trigonal GaSe (gallium selenide) [#164], element: Ga by r2SCAN, with a core hole => average Ga 2p3/2 binding energy (core-hole method) 1117.26 eV, span of 2p3/2 XPS binding energies over all gallium sites 0.00 eV